PBEsol predicts that N4 Ta1 Ti1 Zr2 (Cmmm) has a mean atomic volume of 11 Å³/atom. r²SCAN gives As3 Cu2 P1 Y2 Zn2 (Cm) a mean atomic volume of 19 Å³/atom. PET-MAD-S 1.6 (machine-learned potential) predicts that Hg1 Ru1 Zr2 (P4/mmm) (on the lattice of Zr2RuZn) has a lowest Γ-point phonon frequency excluding acoustic modes (imaginary reported as negative) of 98.73 cm-1. mTASK predicts that KAuC2 (P42/mmc) has a calculated lowest direct band-gap energy E_dir of 3.226 eV. PBEsol predicts that As2 La1 Pt2 (I4/mmm) has an ab-plane ρ × λ of 10.27 10⁻¹⁶ Ω m², a c-axis resistivity–mean free path product of 21.05 10⁻¹⁶ Ω m², an isotropic Poisson ratio (VRH) of 0.385, an aggregate compressional wave velocity VP of 4.003 km/s, a polycrystalline shear wave velocity of 1.732 km/s and a θD from the mean sound velocity of 215.6 K. PBEsol gives C5 Ge9 (R3m) a mean atomic volume of 15 Å³/atom. r²SCAN gives InGaAs2 (I-42d) a mean atomic volume of 25 Å³/atom. PBEsol gives MnIr5 (P2/m) (remark: doubtful: it relaxed to a cell whose proportions differ from the given one's by over 8%) a magnetic moment of 0.3 μ_B/atom. BEEF-vdW gives Al1 P1 (P4_2/mnm) (+1.5% biaxial strain in the (100) plane) a mean atomic volume of 22 Å³/atom. r2SCAN+D3(BJ)-ATM predicts that As1 Ba1 Br1 Sr1 (R3m) has a mean atomic volume of 35 Å³/atom. PET-MAD-S 1.6 (machine-learned potential) gives Cd2 Hg1 Mg1 S4 (Pm) (-1.2% uniaxial strain along [001]) a mean atomic volume of 25 Å³/atom. PET-MAD-S 1.6 (machine-learned potential) gives Bi2 O2 Se1 (I4/mmm) (+3% shear strain between [001] and [110]) a lowest Γ-point phonon frequency excluding acoustic modes (imaginary reported as negative) of 41.69 cm-1. SCAN+rVV10 gives H2 K2 Te1 (C2/c) a mean atomic volume of 27 Å³/atom. LDA predicts that Hf1 Ir1 Li1 Sn1 (F-43m) has a direction-averaged hole mass mh (harmonic mean) of 0.628 m_e, an arithmetic mean of the Voigt and Reuss shear moduli of 83.83 GPa, an E_VRH of 215.6 GPa, an elastic stiffness coefficient c11 of 238.3 GPa and an elastic stiffness coefficient c12 of 132.5 GPa. vdW-DF2 gives Zn2PdNi (P4/mmm) a lowest Γ-point phonon frequency excluding acoustic modes (imaginary reported as negative) of 94.90 cm-1. r2SCAN+D3(BJ) predicts that As4SeS3Cl4 (Cm) has a direction-averaged hole mass mh (harmonic mean) of 1.730 m_e and a frequency of the highest optical mode at Γ in the computed cell of 375.3 cm-1. G0W0+BSE gives cubic perovskite BaZrO3 (-2% uniaxial strain along [001]) an index of refraction n at a wavelength of 589 nm accounting for electron-hole attraction of 2.239. PET-MAD-S 1.6 (machine-learned potential) predicts that Cs1 F6 Rb1 Sn2 (Pm) (on the lattice of CsRbGe2F6) has a lowest Γ-point phonon frequency excluding acoustic modes (imaginary reported as negative) of 43.79 cm-1. PBEsol gives Au1 Bi3 Pt1 (P2_1/m) a bulk modulus B of 66 GPa. r²SCAN gives Ag2ZnSnS4 (Pc) (+1.5% biaxial strain in the (001) plane) a mean atomic volume of 23 Å³/atom. PBEsol predicts that Cs1 F6 Li1 Pt1 (P312) has a mean atomic volume of 18 Å³/atom. PET-OMAD-S+D3(BJ) (machine-learned potential) predicts that Mo3 Se8 W1 (P-6m2) (-0.75% uniaxial strain along [11-20]) (remark: without LO-TO splitting) has an ω_max(Γ) of 359 cm-1. WC predicts that AuGeBi (P3m1) has a lowest Γ-point phonon frequency excluding acoustic modes (imaginary reported as negative) of 79.99 cm-1. TM gives CaInSeS (R3m) a density of states N(E) averaged over approximately EF ± 0.2 eV of 0.700 states/eV per atom and a mean magnitude of the group velocity on the Fermi surface of 2.375 10⁵ m/s. SOGGA predicts that HfZr2 (P6/mmm) has an E_form of 0.0 eV atom⁻¹. PBEsol gives Ba1 Sr3 Te4 (Pm-3m) a mean atomic volume of 38 Å³/atom. HSE06 gives CuSi (Pm-3m) (remark: doubtful: it includes the strain energy of another functional's geometry) an E_form of 0.4 eV atom⁻¹. PBEsol gives C3 Nb1 Ta1 Ti1 (P4mm) (on the lattice of VTaNbC3) a resistivity ρ at 300 K of 16 μΩ·cm. LDA predicts that low-pressure Mg3BN3 has a calculated band gap Eg of 1.4 eV. HSEsol predicts that Ca2 Ni2 Zn1 (Immm) (+0.8% biaxial strain in the (100) plane) (remark: without LO-TO splitting) has an ω_max(Γ) of 215 cm-1. HSE12s predicts that Al2 La1 Pt3 (P6/mmm) (+6.75% shear strain between [0001] and [11-20]) has a density of states N(E) averaged over approximately EF ± 0.2 eV of 0.307 states/eV per atom, a strain-induced change in total energy of 19.48 meV atom⁻¹ and a τ_shear of 5.015 GPa. PBEsol predicts that Nb5Mo3 (P4/mmm) (+2% biaxial strain in the (100) plane, other dimensions held) has a lowest Γ-point phonon frequency excluding acoustic modes (imaginary reported as negative) of 47.49 cm-1.